{"formula": "CuBi2SbO6", "sg": "No. 14", "case": "point defect N_O, 4e site (0.36, 0.05, 0.23)", "xc": "r²SCAN with HSE06 band edges", "remark": "further charges may be stable", "transition level above valence band (0/-1) [eV]": 0.71, "transition level below conduction band (0/-1) [eV]": 2.17}
{"formula": "Cr3Ge0.75Ir0.25", "sg": "No. 223", "case": "statistically disordered mixed crystal", "xc": "r²SCAN", "mean nearest neighbour distances (Cr–Ge) [Å]": 2.64, "mean nearest neighbour distances (Cr–Ir) [Å]": 2.65}
{"formula": "Sn4Te5(01-11) surface", "sg": "No. 164", "case": "terminated by a half-occupied layer of Te over Te and Sn", "xc": "r²SCAN+rVV10", "tensile surface stress averaged over directions [N/m]": 0.1}
{"formula": "Pt3Ge0.25Ga0.75", "sg": "No. 140", "case": "statistically disordered mixed crystal", "xc": "r²SCAN", "formation energy [eV per atom]": -0.4}
{"formula": "Ir3Ca2O8(10-11) surface", "sg": "No. 166", "case": "terminated by Ca over 2 O and, on the other side, terminated by O over O and 2 Ir", "xc": "r²SCAN", "mean surface energy [J/m²]": 1.43, "mean tensile surface stress averaged over directions [N/m]": 0.7}
{"formula": "Fr3LuP2O8", "sg": "No. 164", "case": "point defect Zr_Lu", "xc": "r²SCAN with HSE06 band edges", "transition level above valence band (+1/0) [eV]": 4.88, "transition level below conduction band (+1/0) [eV]": 1.20}
{"formula": "Mg2ZnN2", "sg": "I4/mmm", "case": "Zn vacancy", "xc": "r²SCAN with HSE06 band edges", "remark": "further charges may be stable", "zero phonon line (electron capture at charge +3) [eV]": 0.83, "relaxation energy (electron capture at charge +3) [eV]": 0.27, "emission peak if radiative (electron capture at charge +3) [eV]": 0.56, "emission width at 300 K (electron capture at charge +3) [eV]": 0.28}
{"formula": "Ga2SrO4", "sg": "No. 14", "case": "point defect Li_Sr, 4e site at (0.46, 0.74, 0.15), most favorable growth conditions for the defect", "xc": "r²SCAN with HSE06 band edges", "formation energy with Fermi level at valence band top (charge +2) [eV]": 1.44, "formation energy with Fermi level at valence band top (charge 0) [eV]": 2.30, "formation energy with Fermi level at valence band top (charge -1) [eV]": 4.00}
{"formula": "CoNb4Si(100) surface", "sg": "No. 124", "case": "terminated by Si over Nb", "xc": "r²SCAN", "work function [eV]": 4.7}
{"formula": "BaGdZn3GaO7", "sg": "P63mc", "case": "(10-10) surface, ending in half a plane of O over BaGdZn, from the bulk band edges", "xc": "r²SCAN", "electron affinity [eV]": 2.8}
{"formula": "Mg0.233Tb0.767S", "sg": "Fm-3m", "case": "random alloy", "xc": "r²SCAN", "mixing energy [meV/atom]": 49.8, "interaction parameter [eV per shared site]": 0.557, "density [g/cm³]": 6.43, "volume above Vegard's law [%]": 1.2}
{"formula": "V4SrO9(001) surface", "sg": "No. 85", "case": "terminated by Sr over 4 O and 4 V", "xc": "r²SCAN+U", "outer atoms move out from slab middle (Sr) [Å]": -0.35}
{"formula": "SnS2O6F2", "sg": "No. 14", "xc": "r²SCAN+rVV10", "computed layer band gap [eV]": 5.22, "computed layer band gap with spin-orbit coupling [eV]": 5.15}
{"formula": "Ca3HfZr2N6", "sg": "C2/m", "case": "(100) surface, ending in N over CaZr, N, N and CaHf, from the bulk band edges", "xc": "HSE", "ionization potential [eV]": 3.8}
{"formula": "Ta3LaO9", "sg": "No. 62", "xc": "r²SCAN", "cohesive energy with spin-orbit coupling [eV/atom]": 7.30}
{"formula": "ZrHfO4", "sg": "No. 7", "case": "nearest-neighbor La_Hf–Si_Hf pair, ordered alloy structure", "xc": "r²SCAN", "binding energy (positive if they attract) (La_Hf(-1) + Si_Hf(+1) → La_Hf–Si_Hf(0)) [eV]": 0.83}
{"formula": "MgHgSn2As4", "sg": "I-4", "case": "(001) surface, ending in half a plane of As over HgSn, from the bulk band edges", "xc": "HSE", "electron affinity [eV]": 4.7}
{"formula": "Cu2Mg7O9", "sg": "P-1", "case": "(1-21) surface, ending in 2 O over Cu2Mg7O5", "xc": "r²SCAN", "tensile surface stress averaged over directions [N/m]": 3.2}
{"formula": "Ge3Te2Se(10-10) surface", "sg": "No. 156", "case": "terminated by GeSe over GeTe and, on the other side, terminated by GeTe over GeTe", "xc": "r²SCAN+rVV10", "mean surface energy [J/m²]": 0.52, "mean tensile surface stress averaged over directions [N/m]": 0.8}
{"formula": "Fe2MnGe3", "sg": "No. 65", "case": "Fe–Mn antisite pair, charge: 0", "xc": "r²SCAN", "energy to exchange two nearby atoms [eV]": 0.01}
{"formula": "MgBa4Si2N6", "sg": "No. 70", "case": "point defect Vac_Mg", "xc": "DD-RSH-CAM", "transition level above valence band (0/-1) [eV]": 1.19, "transition level below conduction band (0/-1) [eV]": 1.86, "transition level above valence band (-1/-2) [eV]": 1.37, "transition level below conduction band (-1/-2) [eV]": 1.68}
{"formula": "CaNi2Si2", "sg": "I4/mmm", "case": "(101) surface, ending in Ca over Ni and, on the other side, ending in Ni over Si", "xc": "r²SCAN", "mean surface energy [J/m²]": 1.57, "mean tensile surface stress averaged over directions [N/m]": 0.7}
{"formula": "Ba3V2O7", "sg": "I4/mmm", "case": "Ba migration by the vacancy mechanism, charge: 2, path: the easiest", "xc": "r²SCAN+U on a learned potential's paths", "migration barrier [eV]": 2.41}
{"formula": "AlGaN2", "sg": "No. 156", "case": "point defect Si_Ga", "xc": "HSE", "transition level above valence band (+1/0) [eV]": 4.17, "transition level below conduction band (+1/0) [eV]": 0.04}